Simulation summary

r2SCAN+rVV10 run on beryllium and titanium co-doped zinc blende GaN, 16.7 at.% Be and 16.7 at.% Ti on the cation sublattice, cell and ions relaxed to zero stress, single Ga₃₂Be₈Ti₈N₄₈ SQS cell finished: ECN of Ga = 4.0, average length of bonds to Ga = 1.941 Å, ECN of Ti = 4.0, average length of bonds to Ti = 1.917 Å, ECN of Be = 3.8, average length of bonds to Be = 1.805 Å
r2SCAN+rVV10 run on polar orthorhombic ZrO₂ (space group 29) with cation-site Ga at 6.25% and compensating O vacancies on 1.56% of the O sublattice, Zr₃₀Ga₂O₆₃ SQS supercell, one configuration, matched to the polar phase's (111) plane at 0% biaxial strain, own lowest-energy orientation finished: ECN of Ga = 4.9, average length of bonds to Ga = 1.956 Å, ECN of Zr = 6.6, average length of bonds to Zr = 2.138 Å, ECN of O = 3.3, average length of bonds to O = 2.126 Å
r2SCAN+rVV10 run on rock salt GaN with As on 2.08% of the anion sites, fully relaxed Ga₄₈N₄₇As supercell finished: ECN of Ga = 5.9, average length of bonds to Ga = 2.113 Å, ECN of N = 5.9, average length of bonds to N = 2.111 Å, ECN of As = 6.0, average length of bonds to As = 2.323 Å
r2SCAN+rVV10 run on layered hexagonal GaN alloyed with Zn and Mo (37.5% and 12.5% of the cation sublattice, respectively), flat layers imposed, cell and ions relaxed to zero stress, single Ga₂₄Zn₁₈Mo₆N₄₈ SQS cell (remark: an electronic state is unsure) finished: ECN of Ga = 3.7, average length of bonds to Ga = 1.951 Å, ECN of Zn = 3.6, average length of bonds to Zn = 2.007 Å, ECN of Mo = 3.7, average length of bonds to Mo = 1.907 Å